Crystal & Space group & Functional & Remark & Net moment [μB per atom] \\
\hline
Mn3Fe3BP2 & P-62m & GGA-PBE & - & 1.34 \\
orthorhombic CuNi4O5 & Cmcm, No. 63 & r2SCAN+rVV10 & - & 0.00 \\
orthorhombic LiMg5Sn3 & Imm2, No. 44 & GGA-PBE & - & 0.00 \\
orthorhombic ThTaN3 & Pnma, No. 62 & r²SCAN & - & 0.00 \\
LaZrSb & I4/mmm & r²SCAN & - & 0.00 \\
hexagonal VO & P63/mmc, No. 194 & HSE06+D3 & - & 0.00 \\
Cs3NiO4 & P21/m & r2SCAN+rVV10 & - & 0.00 \\
rhombohedral AlF3 & - & r²SCAN & - & 0.00 \\
Ba3Cr2O8 & R-3m & r²SCAN & the magnetic order is undecided & 0.00 \\
tetragonal Pt2VGa & I4/mmm, No. 139 & r²SCAN & - & 0.00 \\
KNbI3 & C2/m & r2SCAN+rVV10 & - & 0.00 \\
orthorhombic Lu12Ni5Ga2 & Imm2, No. 44 & r²SCAN & - & 0.06 \\
Na3MnF6 & P21/c & r2SCAN+U & the magnetic order is undecided & 0.40 \\
cubic SrPt & Fm-3m, No. 225 & r²SCAN & - & 0.00 \\
Mg2Ga2O5 & Cm & r²SCAN & - & 0.00 \\
trigonal HfZr2O5Te & P-3m1, No. 164 & r2SCAN+rVV10 & - & 0.00 \\